Computed values

tetragonal MnTiGeO6 (space group No. 102) | r2SCAN+U shifted to the HSE06 gap | refractive index at 589 nm (across c) 2.47 | refractive index at 589 nm (along c) 2.63